* Fe8N [#139], (1 0 1)-oriented surface, 8.3 Å thin film: DFT (r2SCAN) surface energy 2.5 J/m2